Computed values

With r²SCAN+rVV10, we obtain for the band of the bend of GeH bonded to Ge and two Si (2 modes per cell) at the reacting site after the step SbH3(g) → SbH2* + H* (at the two atoms of one dimer (bare Ge and bare Ge)) on H/Si(001)-(2×1) (fully covered apart from the reacting sites) (2.4 nm² cell) (remark: not checked against measurements; this method's intensities are noisy on Si and Ge, and weak ones by twofold or more; the product may have lower forms) an IR intensity per cell with the field normal to the surface of 0.6 km/mol. Calculations on the band of the bend of NH bonded to Hf and Si (one mode per cell) at the reacting site after the step N-H* + HfCl4 → N-HfCl3* + HCl on α-cristobalite SiO2(101) with 4.9 NH2 per nm² (1.6 nm² cell) with PBEsol (remark: not checked against measurements; one of several forms of this termination; the product may have lower forms; rough, from few k-points) yield an IR intensity per cell summed over both in-plane directions of 360 km/mol. With PBEsol, we obtain for the band of the bend of OH bonded to Al (5 modes per cell) on hydroxylated α-Al2O3(1-102), with 4.1 terminal OH and 4.1 bridging OH per nm² (1.2 nm² cell) (remark: not checked against measurements; rough, from few k-points) an IR intensity per cell summed over both in-plane directions of 760 km/mol. Calculations on the band of the twist of SiH2 bonded to I and N (mixed with the bend of NH bonded to two Si; skeletal bend at SiH2 bonded to I and N; one mode per cell) at the reacting site after the step N-H* + SiH2I2 → N-SiH2I* + HI on β-Si3N4(0001) with 6.0 NH2 and 6.0 NH per nm² (1.5 nm² cell) with r²SCAN+rVV10 (remark: not checked against measurements; the product may have lower forms) yield an IR intensity per cell with the field normal to the surface of 30 km/mol. With PBEsol, we obtain for the band of the Si-H stretch of SiH3 bonded to Si (3 modes per cell) at the reacting site after the step SiH2(g) + H* → SiH3* (at a surface Si atom at a step's edge; with very narrow terraces) on stepped 4H-SiC(000-1) (bilayer steps, H-covered) (2.6 nm² cell) (remark: not checked against measurements; the product may have lower forms; rough, from few k-points) an IR intensity per cell summed over both in-plane directions of 360 km/mol.